Simulation summary

Formula & Case & Functional & Remark & Result \\
\hline
Si(100)-(2×1), with one NH2 and one H on each dimer, and every NH2 on the same side of the row & etch step (*Si)2(*SiH)Si(NH2) + H2O(g) + H2O(g) → (*Si)(*SiH)Si(NH2)(OH) + *SiH + H2O(g) (H2O breaking the Si-Si back bond, with a second H2O as the proton's relay), 1.18 nm² cell & transition-state theory on rev-vdW-DF2//r²SCAN+rVV10 & r2SCAN+rVV10 missed its lab check on barriers & log₁₀ of the surface reaction rate constant k (s⁻¹) from the adsorbed state at 25 °C -15.6; log₁₀ of the surface reaction rate constant k (s⁻¹) from the adsorbed state at 250 °C -4.1; log₁₀ of the surface reaction rate constant k (s⁻¹) from the adsorbed state at 600 °C 2.0 \\
Ga$_{2}$O$_{3}$ (amorphous) & Ga atom (neighbours O at 1.88, 1.91, 1.97 and 1.98 Å; H at 1.61 Å; nearest metal Ga at 2.83 Å; 1.61 Å from the defect) at an O vacancy holding one H (charge 0; as H on metal; the missing O was bonded to 3 Ga; nearest metals Ga at 1.7 Å, Ga at 1.8 Å, Ga at 2.1 Å, Ga at 3.4 Å and Ga at 3.4 Å) & LAK on r²SCAN geometries & not checked against measurements; a learned potential made the glass; the isotropic part lacks core polarization; this form is never the stable one in HSE06 & Ga-69 isotropic HFCC 466 MHz; ⁶⁹Ga hyperfine tensor principal component with the smallest absolute value 446 MHz; principal ⁶⁹Ga HFCC (middle in magnitude) 447 MHz; ⁶⁹Ga hyperfine tensor eigenvalue of greatest magnitude 507 MHz \\
clean Ru(0001) & reaction Hf(MeCp)2Me(OMe) → Hf(MeCp)2(OMe)* + Me* (Hf(MeCp)2Me(OMe) = methoxo(methyl)bis(methylcyclopentadienyl)hafnium) at a full inhibitor layer of butanal (bound by butanal → C4H7O* + ½ H2; 3.8 per nm²), A = 1.57 nm², P = 10 Pa & transition-state theory on optB88-vdW//r²SCAN+rVV10 & not checked against measurements; a product has no bond to the surface, and might desorb; the product can fall back, so it assumes a further step that takes 1 s; with estimated vibrations & log10 of the site-normalized net reaction rate in s⁻¹ at 150 °C, with competing channels neglected -15.0; log10 of the site-normalized net reaction rate in s⁻¹ at 250 °C, with competing channels neglected -15.5; log10 of the site-normalized net reaction rate in s⁻¹ at 350 °C, with competing channels neglected -15.8 \\
HF-mediated W–O bond scission in the WO$_{3}$ model cluster WO$_{2}$(OH)-OWO$_{2}$OH in water & extra explicit waters: 3, etchant: 1 M, path: new group binds to the metal first & ωB97M-V/C-PCM//B3LYP-D4 & this method missed its lab check; the metal has fewer neighbors than in many solids, so may react far more easily than its film; the metal may hold too few waters; ωB97M-V's barriers on metals are below measured ones; forms with a further bridge, which can be much lower, were left out & maximum Gibbs energy rise from the reactants or any minimum to a later transition state at 25 °C 59.7 kJ/mol; log10 of the Eyring rate constant per bond (s⁻¹) at 25 °C and 1 M etchant 2.3 \\
inward migration of atomic boron at the (111) surface of platinum & B at 2.1 at./nm², from its strongest binding site on the surface to its strongest within 2.15 Å below it & r²SCAN+rVV10 on rescaled rev-vdW-DF2 geometries & not checked against measurements & overall classical barrier height (ZPE excluded) 0.00 eV \\
InGaZnO$_{4}$ (amorphous, quench rate = 270 K/ps) & O atom (bonded to 1 Ga and 2 Zn; to 2 Ga and 2 Zn without the defect; 3.38 Å from the defect) at an O vacancy (charge +2; the missing O was bonded to 1 In and 2 Zn; nearest metals Zn at 2.6 Å, Zn at 2.7 Å, In at 3.1 Å, Zn at 3.5 Å and Ga at 3.6 Å) & DFT (r2SCAN) & not checked against measurements; a learned potential made the glass; includes a lasting rearrangement of the glass; without the cell's charged background, about 0.2 eV higher per unit of positive charge; with the core hole its sign may differ & initial-state oxygen 1s core-electron binding energy minus its mean value in the film without defects 0.33 eV; initial-state ΔBE(O 1s) vs. the same atom without the defect -0.62 eV \\
clean Co(0001) & ordered monolayer of the amine C6H7N (R-NH2 → RNH2*, R = phenyl), molecules packed at 3.17 per nm², 1 to a cell & BEEF-vdW on rev-vdW-DF2 geometries & not checked against measurements; uncertain by about 0.2 μB & change in slab spin moment due to the molecular overlayer (ferromagnetic state) -0.2 μB per molecule \\
the reaction SiI3N(C(CH3)(NCH(CH3)2))(CH(CH3)2)* → SiI2N(C(CH3)(NCH(CH3)2))(CH(CH3)2)* + I* on Co/Si-terminated CoSi(100) & - & harmonic transition-state theory on r²SCAN+rVV10//rev-vdW-DF2 & the same calculation in rev-vdW-DF2 missed its lab check on barriers; only an estimate, as no saddle converged; the slab's lower magnetic state isn't used & 300 °C reverse rate constant per site at unit coverages, log10(k/s⁻¹) 3.4; log10 γ at 300 °C, γ = reaction probability per gas-surface collision 0.0 \\
a-SiCN:H with 39 at.% H (modeled as Si$_{36}$N$_{22}$C$_{28}$H$_{54}$) & reaction Si-H + H2 → Si-H + H2 of one molecule with one Si-H bond, at one 1.5 Å bond picked as typical, with the attacked Si bonded to 1 H, 1 N and 2 C, and the leaving H to 1 Si, in the product & r²SCAN+rVV10 & the glass is a bond-switching model & distance of the molecule's attacking hydrogen atom from the attacked silicon atom 1.50 Å \\
amorphous In-Ga-Zn oxide (In:Ga:Zn = 1:3:2) & Ga atom (bonded to 5 O; 3.91 Å from the defect) at an O vacancy holding two H (charge 0; as two H on metals; the missing O was bonded to 2 Ga and 1 Zn; nearest metals Ga at 1.7 Å, Zn at 2.0 Å, Ga at 2.0 Å, Ga at 3.1 Å and In at 3.4 Å) & LAK on r²SCAN geometries & such values missed their lab check; a learned potential made the glass & ⁷¹Ga QCC (C_Q) 9.0 MHz \\
pair of neutral Na and Cs atoms in vacuum & lowest electronic state found, relative to the separated-atom limit & scalar-relativistic r²SCAN & not checked against measurements & two-body interaction energy at 1.2 Å separation 53.01 eV; two-body interaction energy at 1.3 Å separation 38.46 eV; two-body interaction energy at 1.4 Å separation 28.20 eV; two-body interaction energy at 1.5 Å separation 20.72 eV; two-body interaction energy at 1.6 Å separation 15.19 eV; two-body interaction energy at 1.8 Å separation 8.144 eV \\
CH$_{4}$(ads) on Si-terminated MoSi$_{2}$(112), tetragonal phase & - & rev-vdW-DF2 & this method missed its lab check on binding energies & adsorption free energy in the harmonic approximation at 200 °C and 10 Pa 0.65 eV; adsorption free energy in the harmonic approximation at 300 °C and 10 Pa 0.80 eV; adsorption free energy in the harmonic approximation at 400 °C and 10 Pa 0.95 eV \\
HCl + Y(OH)$_{2}$(OSi(OH)$_{3}$)(H$_{2}$O) = Si(OH)$_{4}$ + YCl(OH)$_{2}$(H$_{2}$O) (aqueous, left to right) & pure water as a continuum only, non-dissociated solutes at 1 mol/L & ωB97M-V/C-PCM//B3LYP-D4 & checked against only a few measurements & free-energy change ΔG from reactants to products at 25 °C -66.2 kJ/mol \\
first-order saddle point on the gas-phase protolysis pathway from Co(CH$_{2}$CHCH$_{2}$)(CO)$_{3}$ + HCOOH to Co(HCOO)(CO)$_{3}$ + CH$_{3}$CHCH$_{2}$ & on the triplet potential energy surface & ωB97X-D3(BJ) & - & modulus of the imaginary frequency ω‡ 875 cm^-1; Hirshfeld charge of the first reactant fragment 0.13 e; total spin population on the atoms of the first reactant 1.94 \\
SiCl$_{3}$CH$_{3}$* dissociation to SiCl$_{2}$CH$_{3}$* + Cl* on Ni-terminated δ-Ni$_{2}$Si(100) (cell axes ordered b < a < c) & - & optB88-vdW//rev-vdW-DF2 & not checked against measurements & ΔE of reaction with adsorbates at infinite separation -0.79 eV \\
an isolated pair of neutral O and Zn atoms & lowest electronic state found, relative to the separate atoms & scalar-relativistic PBE0 & not checked against measurements & two-body interaction energy at 0.125 Å separation 11405.9 eV; two-body interaction energy at 0.15 Å separation 8209.5 eV; two-body interaction energy at 0.2 Å separation 4651.3 eV; two-body interaction energy at 0.25 Å separation 2906.7 eV; two-body interaction energy at 0.3 Å separation 1958.1 eV; two-body interaction energy at 0.35 Å separation 1351.3 eV \\
α-cristobalite SiO2(101) with 4.9 single silanols per nm² & etch step (*CH2)(*O)2SiF + H2O(g) → (*CH2)(*O)SiF(OH) + *OH (H2O breaking the Si-O back bond; CH2 in place of one of the site's O neighbours), 1.63 nm² cell & HSE06-D3(BJ)//r²SCAN+rVV10 & not checked against measurements & ΔE$_{ads}$ prior to reaction (< 0 when bound) -0.62 eV; relative energy of the product (separated reactants = 0) 0.00 eV; reaction energy E$_{rxn}$ of product formation at the best site located, referenced to infinitely separated reactants -0.08 eV \\
1H-MoS$_{2}$ monolayer, free-standing, with one top-side S point vacancy and one W atom & - & RPBE on r²SCAN+rVV10 geometries & the same calculation in r2SCAN+rVV10 missed its lab check; a lower state that displaces an atom of the sheet isn't counted & E$_{ads}$ at the most favorable site, referenced to the isolated atom, positive for binding 3.96 eV; energy at the most stable site relative to an adatom on the pristine sheet -2.65 eV \\
bare AlN (10-10) substrate & surface Al atom (bonded to 3 N, and to Cl of the adsorbate; 0.1 Å above the adsorbate-free surface's top heavy atom) beside reacted SiMe3Cl (split into C3H9Si (on Al and N) and Cl (on Al)), θ = 1.08 nm⁻² & r²SCAN ΔSCF on r²SCAN+rVV10 geometries & its lab check passed, but had no case like this; other products may be lower & Al 2p3/2 BE shift from the substrate signal 1.07 eV; ΔBE_initial(Al 2p3/2) vs. substrate peak 0.91 eV; Al 2p3/2 final-state shift vs. the substrate line 0.16 eV \\
fluorinated (110) face of rutile-phase SnO$_{2}$ carrying 9.3 fluorine atoms per square nanometer & reaction Sn* + 4 F* + 2 HCOOH(g) → Sn vacancy + SnF2(HCOO)2(g) + 2 HF(g) at a top Sn atom (originally bonded to 5 O and 1 F), surface area of 1.29 nm² per cell & HSE06-D3(BJ)//r²SCAN+rVV10 & r2SCAN+rVV10 missed its lab check on which materials etch; sensitive to the slab's thickness & ΔE$_{rxn}$ per atom removed (overall reaction) 5.29 eV \\
the gas-phase dissociative electron attachment e⁻ + GaMe2(SMe) → GaMe2⁻ + SMe & - & r²SCAN-D4//ωB97X-D3(BJ) & not checked against measurements & thermodynamic threshold energy at 0 K 2.60 eV \\
In-Ga-Zn oxide (amorphous, 3:1:2 metal atomic ratio) & Ga atom (neighbours O at 1.82, 1.82, 1.85 and 1.88 Å; nearest metal In at 2.81 Å), quenched structure 2, no defects & r²SCAN ΔSCF & not checked against measurements; a learned potential made the glass & ΔE$_{B}$(Ga 2p) with respect to the pristine-film Ga average 0.11 eV \\
4H-SiC & carbon self-interstitial (C$_\text{i}$), 4H polytype, charge 0, spin 1, about Cs symmetry, nucleus: C with 4 Si at 1.85 to 1.91 Å, 3.75 Å from the atom with the most spin, mean of 4 alike & r²SCAN on HSE06 geometries & - & spin density integrated over the atom's Voronoi cell 0.033 electrons \\
clean Cu(111) & O atom (bonded to H and C, and to Cu of the surface; donating an H bond to O) of intact adsorbed hexafluoroacetylacetone (enol), θ = 1.14 nm⁻² & RPBE ΔSCF on r²SCAN+rVV10 geometries & its lab check passed, but had no case like this & oxygen 1s electron binding energy below the Fermi level after calibration against a single experimental peak 532.32 eV \\
Si-Si scission by HF(aq) (Si model cluster: Si(SiH$_{3}$)$_{2}$(OH)-SiH$_{3}$) & associative attack at 1 molar etchant, with 4 more water molecules included explicitly & PBE0-D3(BJ)/SMD//B3LYP-D4 & this method missed its lab check & maximum Gibbs energy rise from the reactants or any minimum to a later transition state at 25 °C 94.5 kJ/mol; log10 of the Eyring rate constant per bond (s⁻¹) at 25 °C and 1 M etchant -3.8 \\
pair of neutral As and Tl atoms in vacuum & lowest-energy state found, separate α and β spatial orbitals & scalar-relativistic PBE0 & unlike r2SCAN's & N$_{α}$ − N$_{β}$ at R = 0.4 Å 2 \\
aqueous cleavage of the Ge-Ge bond of GeH3-GeH3 (a cluster model of germanium) by HF2⁻ & microsolvated by 3 additional H2O, c(etchant) = 1 mol/L, direct path without an adduct & r²SCAN-D4/SMD//B3LYP-D4 & this method missed its lab check; the change with temperature is unreliable; rough, as its top isn't a saddle; ωB97M-V's barriers for Ge and SiGe are far above those from measured etch rates & log10 of the Eyring rate constant per bond (s⁻¹) at 80 °C and 1 M etchant -10.3 \\
gas-phase formation of RhH(CO)$_{2}$ and AlH$_{2}$Cl from RhCl(CO)$_{2}$ and AlH$_{3}$ via ligand exchange & - & PW6B95-D3(BJ)//ωB97X-D3(BJ) & not checked against measurements & enthalpy of the singlet transition state for step 2 of 2 relative to the separated reactants at 298 K -207.3 kJ/mol \\
amorphous In-Ga-Zn oxide (In:Ga:Zn = 2:2:1) & Ga atom (bonded to 4 O at 1.82 to 1.89 Å), defect-free, quenched sample 5 & r²SCAN with semicore states & such values missed their lab check; a learned potential made the glass & ⁷¹Ga QCC (C_Q) 16.5 MHz \\
In$_{2}$O$_{3}$ (amorphous) & O atom (bonded to 4 In; 3.63 Å from the defect) at an O vacancy holding two H (charge +2; as one H on metal and a hydroxyl; the missing O was bonded to 4 In; nearest metals In at 2.0 Å, In at 2.3 Å, In at 2.4 Å, In at 3.0 Å and In at 3.7 Å) & HSE06 on r²SCAN geometries & such values missed their lab check; a learned potential made the glass & ¹⁷O quadrupolar coupling constant C_Q 1.71 MHz \\
zinc oxide ZnO & nitrogen–nitrogen complex (N$_\text{O}$–N$_\text{O}$), charge +1, spin 1/2, about C1 symmetry, nucleus: Zn with 3 O at 1.92 to 1.93 Å and 1 N at 2.16 Å, 2.16 Å from the atom with the most spin & DD-PBE0 on HSE06 geometries & this charge is never the stable one & quadrupole coupling constant of ⁶⁷Zn 43.2 MHz; spin density integrated over the atom's Voronoi cell 0.017 electrons \\
reaction in water in which HO$_{2}$⁻ oxidizes the Ge–Si bond of Ge(OSiH$_{3}$)$_{3}$-SiH$_{3}$ (a molecular model of SiGe underneath its native oxide) & with 3 more explicit water molecules and 1 mol dm⁻³ etchant, oxidation in more than one step, not the most favourable route found & ωB97M-V/SMD//B3LYP-D4 & this method missed its lab check; rough, as a constrained structure stands in for a saddle; the vibrations don't confirm a saddle; ωB97M-V's barriers for Ge and SiGe are far above those from measured etch rates & maximum Gibbs energy rise from the reactants or any minimum to a later transition state at 25 °C 75.9 kJ/mol \\